Calculated properties

ScAlSe3 (Ama2, orthorhombic) by r²SCAN+rVV10 -> E_exfol 10.3 meV/Å^2, exfoliation energy 25 meV/atom, exfoliation energy E_exf referenced to a more stable stacking sequence 15.5 meV/Å^2, IE (monolayer) 6.38 eV, monolayer electron affinity 4.52 eV
MnAl10 (Fd-3m), (110) surface, ending in MnAl5 over 5 Al by r2SCAN meta-GGA -> electron work function 4.34 eV